formula  system  theory  remark  result
O at an interstitial site in low-density amorphous InGaZnO₄, ρ = 4.75 g cm⁻³  site hosting a peroxide anion at net defect charge 0, cation–O distances 1.89 Å (Ga) and 2.15 Å (In) for one atom, 2.05 Å (Zn) and 2.22 Å (In) for the other  r2SCAN  a learned potential made the glass; not checked against measurements, and a related check on crystals missed; the RPA puts such levels lower in energy; one site in one model; includes a lasting rearrangement of the glass  (0/−2) transition level below the conduction band 1.16 eV
a-In-Zn-O (In:Zn = 5:1) containing an O_i defect  peroxide dumbbell when relaxed at charge 0, O–In 2.11/2.27 Å at one end, O–Zn 2.15 Å and O–In 2.23/2.23 Å at the other  HISS  a learned potential made the glass; not checked against measurements, and a related check on crystals missed; one site in one model  (0/−2) transition level below the conduction band 0.69 eV; (0/−2) transition level above the valence band 2.12 eV
a-In-Ga-O (In:Ga = 1:5) containing an H_i defect  180-atom supercell, sample 5  HISS  a learned potential made the glass; not checked against measurements  conduction band minimum minus the (+1/-1) transition level from the lowest formation energy over sites in each charge state (only the hydride included for -1) -0.09 eV; E_CBM − ε(+1/-1), each charge state in its own ground-state site -0.09 eV
H at an interstitial site in amorphous In-Ga-Zn oxide (In:Ga:Zn = 1:1:2 at. ratio)  162-atom supercell, sample 8  r2SCAN  a learned potential made the glass; not checked against measurements; the RPA puts such levels lower in energy  conduction band minimum minus the (+1/-1) transition level from the lowest formation energy over sites in each charge state (only the hydride included for -1) -0.95 eV